Simulation summary

| Formula | Case | Functional | Remark | Result |
|---|---|---|---|---|
| the reactant complex of the gas-phase reaction HfCpCl3 + SiF(OSiH3)3 → HfCl3F + Si(OSiH3)3(cyclo[CHCHCHCHCH]) | singlet; second reactant: a molecular model of a fluoride; surface modeled: silica | ωB97X-D3(BJ) | - | separation of the silicon and carbon atoms between which the reaction forms a bond 4.03 Å; MBO of the Si–C bond that forms in the reaction 0.00 |
| intermediate of the gas-phase reaction Mo(MeCp)(CO)2(NO) + Si(NH2)4 → Mo(NH2)(CO)2(NO) + Si(NH2)3(cyclo[C(CH3)CHCHCHCH]) | singlet, with both the old and the new bonds; second reactant: a molecular model of an amino group; surface modeled: silicon nitride | ωB97X-D3(BJ) | - | separation of the silicon and carbon atoms between which the reaction forms a bond 1.95 Å; MBO of the Si–C bond that forms in the reaction 0.82 |
| gas-phase ligand-exchange TS for SiCl(CH3)3 + Si2H6 → SiHCl(CH3)2 + CH3SiH2SiH3 | along the singlet reaction coordinate | ωB97X-D3(BJ) | - | length of the developing silicon–carbon bond 2.08 Å; MBO(Si···C) for the bond being formed 0.63 |
| second intermediate in the aqueous cleavage of the Si-C bond of SiF3-CH(SiH3)2 (a cluster model of SiC or SiCO) by OH⁻ | 3 further explicit waters, etchant at 1 mol/L, associative path; at this point: with the bond broken and a new group on the center | B3LYP-D4/C-PCM | - | interatomic distance r(Si-C) for the bond to the departing group 3.987 Å; interatomic distance between Si and O in the new bond 1.571 Å; angle between the newly bound group and the leaving group at the reaction center 79 deg |
| gaseous SiPh(OMe)3 | - | PBE0-D3(BJ) | - | coordination bond length Si-C, central atom to ligand 1.852 Å; coordination bond length Si-O, central atom to ligand 1.630 Å; intrinsic atomic orbital partial charge on the central silicon 1.68 e; net Bader charge on the Si center 3.18 e |
| the first transition state in the aqueous cleavage of the Si-C bond of Si(OH)3-CH=CH2 (a cluster model of a low-k film, as made or after a plasma) by OH⁻ | 3 further explicit waters, etchant at 1 mol/L, associative path; at this point: Si-O forms | B3LYP-D4/C-PCM | - | interatomic distance r(Si-C) for the bond to the departing group 1.860 Å; modulus of the imaginary frequency ω_i 191 cm-1; r(Si–O, forming) 2.318 Å; angle of the bond being formed to the leaving-group bond 82 deg |
| the reactant complex of the gas-phase reaction Al(CH3)3 + Si(NH2)(OSiH3)3 → Al(CH3)2(NH2) + Si(CH3)(OSiH3)3 | singlet; second reactant: a molecular model of an amino group on oxide; surface modeled: silicon oxynitride | ωB97X-D3(BJ) | - | separation of the silicon and carbon atoms between which the reaction forms a bond 3.49 Å; MBO of the Si–C bond that forms in the reaction 0.05 |
| gaseous Si(nBu)F3⁻ | doublet, anion of: butyltrifluorosilane | ωB97X-D3(BJ) | the ion is at best metastable | silicon–carbon distance (centre to ligand) 1.909 Å; shortest distance from the central silicon atom to a ligand fluorine atom 1.653 Å; longest centre–ligand distance r_max(Si–F) 1.713 Å; smallest angle between Si–C and Si–F bonds at the same Si atom 96 deg; max. bond angle C-Si-F 105 deg; min ∠F-Si-F 93 deg |